Ac1 S2 Tl1 (P4/mmm) was studied in HSE06 with spin-orbit coupling, where its difference between the direct and fundamental band gaps (HSE06+SOC) equals 0.00 eV and its HSE06 band gap reduction due to spin-orbit coupling equals 0.01 eV. Within HSE06 with spin-orbit coupling, Cd1 Sn1 Te4 Tl2 (I-42m) is found to have a difference between the direct and fundamental band gaps (HSE06+SOC) of 0.08 eV and a HSE06 band gap reduction due to spin-orbit coupling of 0.08 eV. Pt4 Sb4 Zr3 (Cm) was studied in HSE06 with spin-orbit coupling, where its difference between the direct and fundamental band gaps (HSE06+SOC) equals 0.19 eV and its HSE06 band gap reduction due to spin-orbit coupling equals 0.07 eV. Within HSE06 with spin-orbit coupling, Cs2AgAlAs2 (P42/m) is found to have a difference between the direct and fundamental band gaps (HSE06+SOC) of 0.32 eV and a HSE06 band gap reduction due to spin-orbit coupling of 0.01 eV. As1 Cu1 In2 Se2 (I-4m2) was studied in HSE06 with spin-orbit coupling, where its difference between the direct and fundamental band gaps (HSE06+SOC) equals 0.00 eV and its HSE06 band gap reduction due to spin-orbit coupling equals 0.08 eV. NaLiCdSiSe4 (Pc) was studied in HSE06 with spin-orbit coupling, where its difference between the direct and fundamental band gaps (HSE06+SOC) equals 0.07 eV and its HSE06 band gap reduction due to spin-orbit coupling equals 0.03 eV. Within HSE06 with spin-orbit coupling, Hg3 Pb1 Rb6 Sn2 (Cmcm) is found to have a difference between the direct and fundamental band gaps (HSE06+SOC) of 0.06 eV, a HSE06 band gap reduction due to spin-orbit coupling of -0.40 eV and a non-SOC HSE06 bandgap of 0.00 eV. Within HSE06 with spin-orbit coupling, Bi2OS2 (P4/nmm) is found to have a difference between the direct and fundamental band gaps (HSE06+SOC) of 0.00 eV and a HSE06 band gap reduction due to spin-orbit coupling of 0.62 eV.